## trigonal VReMoO8 (vanadium rhenium molybdenum oxide) (P3m1)
PBEsol+DMFT results
highest long-lived on-site d-electron moment in the paramagnetic (PM) phase: 1.796 μ_B
largest equal-time local magnetic moment of any d shell: 2.099 μ_B

## β-B2Mo (R-3m), substitutional Cd impurity at the Mo site (Cd_Mo), 1-in-8 replacement
PBEsol+DMFT results
highest long-lived on-site d-electron moment in the paramagnetic (PM) phase: 0.126 μ_B
largest equal-time local magnetic moment of any d shell: 1.727 μ_B